Calculated properties

| formula | system | theory | remark | ⁷¹Ga quadrupolar coupling constant C_Q [MHz] | asymmetry ηQ of the quadrupole coupling tensor |
|---|---|---|---|---|---|
| a-In–Ga–Zn–O with cation ratio In:Ga:Zn = 4:1:1 | Ga atom (bonded to 4 O; 3.45 Å from the defect) at an O vacancy holding one H (charge -1; as H on metal; the missing O was bonded to 2 In, 1 Ga and 1 Zn; nearest metals Zn at 2.0 Å, In at 2.2 Å, In at 2.3 Å, Ga at 2.5 Å and Ga at 3.3 Å) | r2SCAN meta-GGA | such values missed their lab check; a learned potential made the glass; it may ionize in a larger cell; metals trap two of the electrons, and in HSE06 such forms are almost never as stable as charge +1 | 13.8 | 0.52 |